First-principles data

| crystal | space group | functional | result |
|---|---|---|---|
| TiMnCoGa | F-43m, cubic | PBEsol | unit cell dimension a 5.799 Å; mass per unit volume 7.884 g/cc; average nearest-neighbour interatomic distance 2.511 Å; mean bond length at the Ti site for 8-fold coordination 2.511 Å |
| TaNbCr4 | F-43m, cubic | r²SCAN | unit cell dimension a 6.890 Å; mass per unit volume 9.784 g/cc; average nearest-neighbour interatomic distance 2.576 Å; mean bond length at the Cr site for 6-fold coordination 2.436 Å |